Within GGA-PBEsol, YMn₂Cu intermetallic (space group R3m) (using the YMn₂Zn cell parameters) (remark: doubtful) is found to have a mean distance to the nearest neighbour of 2.475 Å and a mean distance from the Cu site to its 6 nearest neighbours of 2.455 Å.

Within GGA-PBEsol, Al4AsSb3 (space group I-42m) (on the lattice of Ga4AsSb3) is found to have a mean distance to the nearest neighbour of 2.536 Å and a mean distance from the Al site to its 4 nearest neighbours of 2.601 Å.

SnNb₄C₂P (space group P6̄m2) (using the Nb₄GaC₂P cell parameters) was studied in r²SCAN, where its mean distance to the nearest neighbour equals 2.315 Å and its mean distance from the Sn site to its 6 nearest neighbours equals 2.911 Å.

Within r²SCAN, LaInAl₂N₄ (lanthanum indium aluminum nitride) (space group I4̄) (using the YInAl₂N₄ cell parameters) is found to have a mean distance to the nearest neighbour of 1.972 Å and a mean distance from the La site to its 4 nearest neighbours of 2.340 Å.

Pb3GeS3Se (space group Pmmm) (on the lattice of SnPb3S3Se) was studied in r²SCAN, where its mean distance to the nearest neighbour equals 2.949 Å and its mean distance from the Ge site to its 6 nearest neighbours equals 2.923 Å.

CuCNSe (space group P63mc) (on the lattice of CuCNS) was studied in r²SCAN, where its mean distance to the nearest neighbour equals 1.483 Å and its mean distance from the Se site to its first shell of neighbours equals 1.790 Å.

PbCdGeO₄ (space group Pmc2₁) (using the CdSnGeO₄ cell parameters) was studied in r²SCAN, where its mean distance to the nearest neighbour equals 2.071 Å and its mean distance from the Pb site to its 6 nearest neighbours equals 2.170 Å.

tetragonal GeO₂ (ε = +2% along [001], all other strain components zero) was studied in r²SCAN, where its mean distance to the nearest neighbour equals 1.903 Å, its shortest distance from O to its first shell of neighbours equals 1.903 Å and its longest distance from O to its first shell of neighbours equals 1.910 Å.

CaTlAlS4 (space group Cmcm) (on the lattice of CaInAlS4) was studied in r²SCAN, where its mean distance to the nearest neighbour equals 2.356 Å and its mean distance from the Tl site to its 4 nearest neighbours equals 2.547 Å.

hexagonal WC (space group P-6m2) (+2.25% shear strain between [0001] and [11-20]) was studied in r²SCAN, where its mean distance to the nearest neighbour equals 2.179 Å, its shortest distance from W to its first shell of neighbours equals 2.179 Å and its longest distance from W to its first shell of neighbours equals 2.221 Å.

Within r²SCAN, CoAsS (space group Pmn2₁) (applied [010]–[001] shear of +1.2%) is found to have a mean distance to the nearest neighbour of 2.269 Å, a shortest distance from S to its first shell of neighbours of 2.237 Å and a longest distance from S to its first shell of neighbours of 2.333 Å.

YBa₂AsO₆ (space group Fm3̄m) (using the Ba₂ScAsO₆ cell parameters) was studied in r²SCAN, where its mean distance to the nearest neighbour equals 2.065 Å and its mean distance from the Y site to its 6 nearest neighbours equals 2.178 Å.

Within GGA-PBEsol, Y₂PbSnO₆ (yttrium lead tin oxide) (space group R3̄) (using the La₂PbSnO₆ cell parameters) is found to have a mean distance to the nearest neighbour of 2.186 Å and a mean distance from the Y site to its 6 nearest neighbours of 2.326 Å.

Within r²SCAN, Heusler MnCo2Ti (space group Fm-3m) (on the lattice of MnCo2Sn) (remark: doubtful) is found to have a mean distance to the nearest neighbour of 2.577 Å and a mean distance from the Ti site to its 8 nearest neighbours of 2.577 Å.

NaRa2O6Br (space group Fm-3m) (-1.5% biaxial strain in the (001) plane, other dimensions held) was studied in HSE, where its mean distance to the nearest neighbour equals 2.062 Å, its shortest distance from O to its first shell of neighbours equals 1.775 Å and its longest distance from O to its first shell of neighbours equals 1.781 Å.

Within r²SCAN+D3(BJ), TaS₂ (tantalum sulfide) (space group R3̄m) (applied [112̄0]–[11̄00] shear of +6.75%) is found to have a mean distance to the nearest neighbour of 2.449 Å, a shortest distance from Ta to its first shell of neighbours of 2.449 Å and a longest distance from Ta to its first shell of neighbours of 2.480 Å.